CaRh2Zn2B (P4/mmm, No. 123) | r2SCAN | electric field gradient Vzz at Zn: -5.87 ×10²¹ V/m² | η of the EFG at Zn: 0.00 | Zn NQCC (absolute value): 17.3 MHz | position of the highest-frequency peak in the zinc NQR spectrum: 5.19 MHz | electric field gradient Vzz at B: 1.71 ×10²¹ V/m² | η of the EFG at B: 0.00
K3FeS3 (P21/c) | r2SCAN+rVV10 | electric field gradient Vzz at Fe: 3.71 ×10²¹ V/m² | η of the EFG at Fe: 0.43
Cs2ThCl4F2 (C2/m, No. 12) | r2SCAN+rVV10 | electric field gradient Vzz at Cs: 4.85 ×10²¹ V/m² | η of the EFG at Cs: 0.77 | Cs NQCC (absolute value): 0.402 MHz | position of the highest-frequency peak in the cesium NQR spectrum: 0.081 MHz | electric field gradient Vzz at Th: -43.4 ×10²¹ V/m² | η of the EFG at Th: 0.20
Ba3Ga2SnGe (Imm2) | r2SCAN | electric field gradient Vzz at Sn: -9.32 ×10²¹ V/m² | η of the EFG at Sn: 0.77 | electric field gradient Vzz at Ge: 7.16 ×10²¹ V/m² | η of the EFG at Ge: 0.93 | Ge NQCC (absolute value): 33.9 MHz | position of the highest-frequency peak in the germanium NQR spectrum: 5.23 MHz
Nb2CuGa3 (P63/mmc, No. 194) | r2SCAN | electric field gradient Vzz at Nb: -4.63 ×10²¹ V/m² | η of the EFG at Nb: 0.00 | Nb NQCC (absolute value): 35.9 MHz | position of the highest-frequency peak in the niobium NQR spectrum: 5.98 MHz | electric field gradient Vzz at Cu: 2.14 ×10²¹ V/m² | η of the EFG at Cu: 0.00
RbAs2S4 (P-1, No. 2) | r2SCAN+rVV10 | electric field gradient Vzz at Rb: 3.50 ×10²¹ V/m² | η of the EFG at Rb: 0.93 | Rb NQCC (absolute value): 11.3 MHz | position of the highest-frequency peak in the rubidium NQR spectrum: 6.42 MHz
Cu3Mo4O12 (R-3, No. 148) | r2SCAN+U | electric field gradient Vzz at Cu: -4.82 ×10²¹ V/m² | η of the EFG at Cu: 0.12 | Cu NQCC (absolute value): 25.6 MHz | position of the highest-frequency peak in the copper NQR spectrum: 12.8 MHz
RbBa2Cr2Cl11 (I4/mmm, No. 139) | r2SCAN+U+rVV10 | electric field gradient Vzz at Rb: -1.06 ×10²¹ V/m² | η of the EFG at Rb: 0.00 | Rb NQCC (absolute value): 3.43 MHz | position of the highest-frequency peak in the rubidium NQR spectrum: 1.72 MHz | electric field gradient Vzz at Ba: -2.93 ×10²¹ V/m² | η of the EFG at Ba: 0.00
KPbNpCl6 (P-31c, No. 163) | r2SCAN+U | electric field gradient Vzz at K: 0.28 ×10²¹ V/m² | η of the EFG at K: 0.00 | K NQCC (absolute value): 0.410 MHz | position of the highest-frequency peak in the potassium NQR spectrum: 0.205 MHz | electric field gradient Vzz at Pb: 3.84 ×10²¹ V/m² | η of the EFG at Pb: 0.00
PaTc2Ga (P4/mmm, No. 123) | r2SCAN | electric field gradient Vzz at Tc: -10.2 ×10²¹ V/m² | η of the EFG at Tc: 0.47 | Tc NQCC (absolute value): 31.9 MHz | position of the highest-frequency peak in the technetium NQR spectrum: 5.23 MHz | electric field gradient Vzz at Ga: 2.97 ×10²¹ V/m² | η of the EFG at Ga: 0.00
LuNi4Cd (F-43m, No. 216) | r2SCAN | electric field gradient Vzz at Lu: 0.00 ×10²¹ V/m² | electric field gradient Vzz at Ni: -1.84 ×10²¹ V/m² | η of the EFG at Ni: 0.00 | Ni NQCC (absolute value): 7.22 MHz | position of the highest-frequency peak in the nickel NQR spectrum: 3.61 MHz | electric field gradient Vzz at Cd: 0.00 ×10²¹ V/m²
MnVTe4 (P2/m, No. 10) | r2SCAN+rVV10 | electric field gradient Vzz at Mn: 1.58 ×10²¹ V/m² | η of the EFG at Mn: 0.24 | Mn NQCC (absolute value): 12.6 MHz | position of the highest-frequency peak in the manganese NQR spectrum: 3.75 MHz | electric field gradient Vzz at V: -4.25 ×10²¹ V/m² | η of the EFG at V: 0.87